First-principles data

InN2Sc(11-20) surface [No. 166], 8.2 Å thick by LDA => work function Φ 4.5 eV
H2KRb(11-20) surface [No. 166], 8.3 Å thick by r2SCAN (remark: doubtful: it includes the strain energy of another functional's geometry) => surface energy γ 0.3 J m-2
NaH [Fm-3m] by PBE => a-axis length 4.830 Å, mass density 1.415 g/cm³, average nearest-neighbor distance 2.415 Å, separation of the closest pair of atoms 2.415 Å [expt.: a = 4.88 Å (rock salt, X-ray diffraction), density 1.38 g/cm³ (rock salt, direct determination)]
CSi4(100) surface [No. 119], 3.5 Å thick by PBEsol => electron affinity χ 4.4 eV
Nb3O8Ta(010) surface [No. 65], 7.0 Å thick by r2SCAN => work function Φ 3.8 eV
Mn4SSe7 [R3] by PBE => DOS within ~0.4 eV of E_F 0.656 states/eV per atom, spin polarization ratio near the Fermi energy -77.16 %, largest atomic spin magnetic moment 1.205 μB
Cu5Ni(010) surface [No. 12], 15.1 Å thick by r2SCAN => work function Φ 4.4 eV
S4SnTa [No. 10], isolated sheet, thickness 1 layer by r2SCAN+D3(BJ)-ATM => DOS within ~0.2 eV of E_F 0.385 states/eV per atom